r2SCAN meta-GGA run on Al₂GaAu₃ [P2₁/m] finished: C11 = 208 GPa, C12 = 105 GPa, C13 = 84.6 GPa, C22 = 114 GPa, C23 = 89.2 GPa, C33 = 176 GPa
r2SCAN meta-GGA run on RhMg₁₃ [C2/m] finished: reflectance at a wavelength of 450 nm = 80 %, reflectance at a wavelength of 550 nm = 80 %, reflectance at a wavelength of 633 nm = 80 %, reflectance at a wavelength of 650 nm = 80 %
r2SCAN meta-GGA run on PdZnMgO₄ [Imma] finished: r2SCAN band gap without spin-orbit coupling = 1.06 eV
r2SCAN meta-GGA run on CuSrNaS₂ [P2/c] finished: energy above the convex hull = 61 meV/atom, energy of cohesion = 3.94 eV/atom, density = 3.37 g/cm³
r2SCAN meta-GGA run on RhCoLaAs₂ [P4/nmm] finished: Drude plasma energy ħΩ_p = 3.97 eV, root-mean-square Fermi velocity = 4.71 ×10⁵ m/s, resistivity–mean free path product (ρλ) = 15.9 ×10⁻¹⁶ Ω m², lowest Drude plasma frequency = 2.58 eV, Drude plasma energy (maximum over directions) = 4.51 eV, resistivity–mean free path product along the best axis = 12.8 ×10⁻¹⁶ Ω m²
r2SCAN meta-GGA run on Sc₄PSe₃ [I4/mmm] finished: imaginary dielectric function ε2 (interband only) at 3 eV = 4.3, imaginary dielectric function ε2 (interband only) at 5 eV = 8.6
r2SCAN+rVV10 run on K3La2ScSe6 [C2/m] finished: nearest-neighbour Sc–Se distance = 2.78 Å, nearest-neighbour La–Se distance = 3.00 Å, nearest-neighbour K–Se distance = 3.24 Å
r2SCAN meta-GGA run on PtTi₂ZrN [P4/mmm] finished: reflectance at a wavelength of 450 nm = 49 %, reflectance at a wavelength of 550 nm = 49 %, reflectance at a wavelength of 633 nm = 50 %, reflectance at a wavelength of 650 nm = 52 %